{"compound": "bixbyite In₂O₃", "system": "Tc incorporated on the In sublattice, charge +2, spin 1, on the In site with 6 O at a mean 2.19 Å, about C2 symmetry, nucleus: In with 6 O at 2.12 to 2.36 Å, 3.87 Å from the atom with the most spin, mean of 2 alike", "method": "hybrid DFT (HSE06)", "remark": "the isotropic part lacks core polarization", "¹¹⁵In isotropic hyperfine constant [MHz]": 10.1, "anisotropic ¹¹⁵In hyperfine interaction constant b (A∥ = a + 2b) [MHz]": 0.99}
{"compound": "zinc blende InP", "system": "vacancy-Sn pair (Va(P)–Sn(In)), charge +1, spin 1/2, about Cs symmetry, nucleus: In with 4 P at 2.55 to 2.58 Å, 4.22 Å from the atom with the most spin, mean of 2 alike", "method": "PBEsol on HSE06 geometries", "remark": "this charge is never the stable one; the isotropic part lacks core polarization", "¹¹⁵In isotropic hyperfine constant [MHz]": 85.7, "anisotropic ¹¹⁵In hyperfine interaction constant b (A∥ = a + 2b) [MHz]": 4.88}
{"compound": "α-GaN", "system": "In-Cd pair (In(Ga)–Cd(Ga)), charge 0, spin 1/2, about Cs symmetry, nucleus: In with 4 N at 2.10 to 2.11 Å, part of the defect, 5.15 Å from the atom with the most spin", "method": "DD-PBE0 on HSE06 geometries", "remark": "the isotropic part lacks core polarization", "¹¹⁵In isotropic hyperfine constant [MHz]": -77.0, "anisotropic ¹¹⁵In hyperfine interaction constant b (A∥ = a + 2b) [MHz]": 5.94}
{"compound": "InGaZnO₄", "space_group": "P2/m, No. 10", "system": "vacancy-W pair (Va(Zn)–W(In)), Ga and Zn ordered in rows, charge 0, spin 1/2, on the In site with 6 O at a mean 2.19 Å, about C1 symmetry, nucleus: In with 6 O at 2.16 to 2.21 Å, 3.48 Å from the atom with the most spin", "method": "DD-PBE0 on HSE06 geometries", "remark": "sensitive to the k-mesh; rough, as it's sensitive to the k-mesh; the isotropic part lacks core polarization", "¹¹⁵In isotropic hyperfine constant [MHz]": 113, "anisotropic ¹¹⁵In hyperfine interaction constant b (A∥ = a + 2b) [MHz]": 1.88}